Simulation summary

According to PBEsol, the (11-20) surface of ordered Mg0.75Zn0.25O in R-3m (7.6 Å film) has an E_vac − E_CBM of 3.44 eV.
At the r2SCAN+D3(BJ) level, a free-standing 2D crystal of skippenite (Bi2Se2Te) (1 layer) shows an E_vac − E_CBM of 4.62 eV.
According to LDA, a free-standing 2D crystal of AlGa2Se2S has an E_vac − E_CBM of 3.79 eV.
According to PBE, the (11-20) surface of CuPt-ordered In0.5Ga0.5As (6.2 Å film) has an E_vac − E_CBM of 4.50 eV.
At the PBEsol level, the (110) surface of HfSiO4 in I41/amd (4.7 Å film) shows an E_vac − E_CBM of 3.84 eV.
According to r2SCAN+rVV10, the (0001) surface of α-quartz SiO2 in P3221 (9.2 Å film) has an E_vac − E_CBM of 4.72 eV. As measured, SiO2 (phase not stated) has an electron affinity of 0.9 eV.
At the PBE+D3(BJ) level, a free-standing 2D crystal of SbBr3 in C2/m (1 layer) shows an E_vac − E_CBM of 4.19 eV.
At the LDA level, a free-standing 2D crystal of BiSbS3 in Cm (3 layers) (remark: doubtful) shows an E_vac − E_CBM of 5.77 eV.
According to PBEsol, the (010) surface of ordered Mg0.5Zn0.5O in Cm (6.5 Å film) has an E_vac − E_CBM of 3.59 eV.
At the LAK level, a free-standing 2D crystal of GaTe shows an E_vac − E_CBM of 3.50 eV.
According to HSE06, the (0001) surface of hexagonal LaCl3 in P63/m (6.6 Å film) has an E_vac − E_CBM of 2.46 eV.
At the r2SCAN+rVV10 level, the (001) surface of rock-salt PbS (12.1 Å film) shows an E_vac − E_CBM of 2.94 eV. Experimentally, PbS (Fm-3m) has an electron affinity of 4.6 eV (300 K).